Computed values

According to r2SCAN, Sc6Cu2Al in Immm has a Sc 3d PDOS at EF (states/eV/Sc atom) of 0.90, a Cu 3d PDOS at EF (states/eV/Cu atom) of 0.13 and an Al 3p PDOS at EF (states/eV/Al atom) of 0.33. At the r2SCAN level, La2IrGe2 in C2/m shows a La 5d PDOS at EF (states/eV/La atom) of 0.70, a La 4f PDOS at EF (states/eV/La atom) of 0.080, an Ir 5d PDOS at EF (states/eV/Ir atom) of 0.55, a Ge 4s PDOS at EF (states/eV/Ge atom) of 0.021 and a Ge 4p PDOS at EF (states/eV/Ge atom) of 0.42. At the r2SCAN level, Hf3SnC in Cmcm shows a Hf 5d PDOS at EF (states/eV/Hf atom) of 0.59, a Sn 5s PDOS at EF (states/eV/Sn atom) of 0.011, a Sn 5p PDOS at EF (states/eV/Sn atom) of 0.13 and a C 2p PDOS at EF (states/eV/C atom) of 0.061. At the r2SCAN level, Ag3Zn2Al2 in P-1 shows an Ag 4d PDOS at EF (states/eV/Ag atom) of 0.045, a Zn 3d PDOS at EF (states/eV/Zn atom) of 0.009 and an Al 3p PDOS at EF (states/eV/Al atom) of 0.36. At the r2SCAN level, Ca2In7Sn2 in C2/m shows a Ca 3d PDOS at EF (states/eV/Ca atom) of 0.34, an In 5s PDOS at EF (states/eV/In atom) of 0.11, an In 5p PDOS at EF (states/eV/In atom) of 0.29, a Sn 5s PDOS at EF (states/eV/Sn atom) of 0.048 and a Sn 5p PDOS at EF (states/eV/Sn atom) of 0.46. At the r2SCAN level, MgTiZn2 in P4/mmm shows a Ti 3d PDOS at EF (states/eV/Ti atom) of 0.81 and a Zn 3d PDOS at EF (states/eV/Zn atom) of 0.008. At the r2SCAN level, PdPt3Ag2 in P-3m1 shows a Pd 4d PDOS at EF (states/eV/Pd atom) of 1.26, a Pt 5d PDOS at EF (states/eV/Pt atom) of 0.72 and an Ag 4d PDOS at EF (states/eV/Ag atom) of 0.050. At the r2SCAN level, Sc4V2Zn3C3 in C2/c shows a Sc 3d PDOS at EF (states/eV/Sc atom) of 0.57, a V 3d PDOS at EF (states/eV/V atom) of 0.99, a Zn 3d PDOS at EF (states/eV/Zn atom) of 0.010 and a C 2p PDOS at EF (states/eV/C atom) of 0.10. At the r2SCAN level, Rh2Bi3 in P63/mmc shows a Rh 4d PDOS at EF (states/eV/Rh atom) of 0.61, a Bi 6s PDOS at EF (states/eV/Bi atom) of 0.067 and a Bi 6p PDOS at EF (states/eV/Bi atom) of 0.40. According to r2SCAN, Co3Si in P63/mmc has a Co 3d PDOS at EF (states/eV/Co atom) of 0.61 and a Si 3p PDOS at EF (states/eV/Si atom) of 0.22. At the r2SCAN level, Sc2ZrAs2 in P4/mbm shows a Sc 3d PDOS at EF (states/eV/Sc atom) of 0.60, a Zr 4d PDOS at EF (states/eV/Zr atom) of 0.99, an As 4s PDOS at EF (states/eV/As atom) of 0.004 and an As 4p PDOS at EF (states/eV/As atom) of 0.059. At the r2SCAN level, FeV2Te4 in C2/m shows a Fe 3d PDOS at EF (states/eV/Fe atom) of 0.85, a V 3d PDOS at EF (states/eV/V atom) of 0.44, a Te 5s PDOS at EF (states/eV/Te atom) of 0.007 and a Te 5p PDOS at EF (states/eV/Te atom) of 0.099. At the r2SCAN level, Ca4Cu4Si3 in Cmcm shows a Ca 3d PDOS at EF (states/eV/Ca atom) of 0.35, a Cu 3d PDOS at EF (states/eV/Cu atom) of 0.078 and a Si 3p PDOS at EF (states/eV/Si atom) of 0.28. According to r2SCAN, Pt5Cu7 in P2 has a Pt 5d PDOS at EF (states/eV/Pt atom) of 0.52 and a Cu 3d PDOS at EF (states/eV/Cu atom) of 0.13. According to r²SCAN+rVV10, Y4AsTe2Se in P2/m has an Y 4d PDOS at EF (states/eV/Y atom) of 0.63, an As 4s PDOS at EF (states/eV/As atom) of 0.006, an As 4p PDOS at EF (states/eV/As atom) of 0.054, a Te 5s PDOS at EF (states/eV/Te atom) of 0.004, a Te 5p PDOS at EF (states/eV/Te atom) of 0.077 and a Se 4p PDOS at EF (states/eV/Se atom) of 0.045. According to r2SCAN, Ti4InSnN2 in P-6m2 has a Ti 3d PDOS at EF (states/eV/Ti atom) of 1.00, an In 5s PDOS at EF (states/eV/In atom) of 0.014, an In 5p PDOS at EF (states/eV/In atom) of 0.15, a Sn 5s PDOS at EF (states/eV/Sn atom) of 0.023, a Sn 5p PDOS at EF (states/eV/Sn atom) of 0.17 and a N 2p PDOS at EF (states/eV/N atom) of 0.051.